DFT results

With HSE06+D3(BJ), we obtain for Sr₃In₂O₄Te₂ [R3̄m, #166] (on the lattice of Sr3Bi2O4Te2) a density of states within about 0.4 eV of the Fermi energy of 0.153 states/eV per atom. With WC, we obtain for MnTiVSe₄ [Cm, #8] (spins up-up-down-down) a density of states within about 0.4 eV of the Fermi energy of 0.690 states/eV per atom, a largest single-site spin moment (m_max) of 3.430 μ_B and an E − E(FM start) of -10.25 meV per Mn atom. Calculations on Hf₂TaCo₉ [R3̄m, #166] (+2.25% biaxial strain in the (0001) plane) with LAK yield a density of states within about 0.4 eV of the Fermi energy of 1.357 states/eV per atom. Calculations on MnFe₅CoGe [Cm, #8] with HSE06 yield a density of states within about 0.4 eV of the Fermi energy of 0.353 states/eV per atom, a spin polarisation near the Fermi level of -28.40 % and a largest single-site spin moment (m_max) of 3.329 μ_B. With r2SCAN, we obtain for Pt₂CoPdNi₄Si₄ [Amm2, #38] (+1% biaxial strain in the (001) plane, other dimensions held) a density of states within about 0.4 eV of the Fermi energy of 0.355 states/eV per atom, a strain energy of 3.402 meV/atom and an average in-plane stress (tensile positive) of 4.349 GPa. With vdW-DF3-opt2, we obtain for Cd₂SnS₃ [C2/m, #12] (Immm order) a density of states within about 0.4 eV of the Fermi energy of 0.128 states/eV per atom. With r2SCAN, we obtain for VCo4Ga3 [Cmcm] (at 5 GPa) a density of states within about 0.4 eV of the Fermi energy of 0.467 states/eV per atom, a spin polarisation near the Fermi level of 50.23 % and a largest single-site spin moment (m_max) of 0.736 μ_B. With r2SCAN+SOC, we obtain for HfZr6In [Cmmm] (P4/mmm order) a density of states within about 0.4 eV of the Fermi energy of 1.143 states/eV per atom. Calculations on Sn5S6Te4 [P3m1] (-1.6% biaxial strain in the (0001) plane) with TM yield a density of states within about 0.4 eV of the Fermi energy of 0.311 states/eV per atom. With WC, we obtain for ScMn₃S₄ [R3̄m, #166] a density of states within about 0.4 eV of the Fermi energy of 0.446 states/eV per atom and a largest single-site spin moment (m_max) of 3.987 μ_B. Calculations on Ti₄Co₂CuIn₄ [P2/m, #10] with PBEsol yield a density of states within about 0.4 eV of the Fermi energy of 0.729 states/eV per atom. Calculations on Ti₃Co₅Al₄ [Pmm2, #25] with PBEsol yield a density of states within about 0.4 eV of the Fermi energy of 0.725 states/eV per atom, a spin polarisation near the Fermi level of -8.10 % and a largest single-site spin moment (m_max) of 0.548 μ_B. With r2SCAN, we obtain for La₃Y₅ScGa₆ [F222, #22] a density of states within about 0.4 eV of the Fermi energy of 0.834 states/eV per atom. Calculations on MnCo₃Al₂ [P3̄m1, #164] (-1.5% uniaxial strain along [0001]) with MS1 yield a density of states within about 0.4 eV of the Fermi energy of 0.398 states/eV per atom, a spin polarisation near the Fermi level of 59.89 % and a largest single-site spin moment (m_max) of 2.849 μ_B. With PBEsol, we obtain for MgCdSc₃Ag [I4/mmm, #139] (+2% biaxial strain in the (110) plane) a density of states within about 0.4 eV of the Fermi energy of 1.037 states/eV per atom, a strain energy of 5.103 meV/atom and an average in-plane stress (tensile positive) of 1.826 GPa. Calculations on SrMoFeP₂ [I4̄m2, #119] (spins up-up-down) with HSE06 yield a density of states within about 0.4 eV of the Fermi energy of 0.270 states/eV per atom, a spin polarisation near the Fermi level of 1.82 % and a largest single-site spin moment (m_max) of 2.726 μ_B.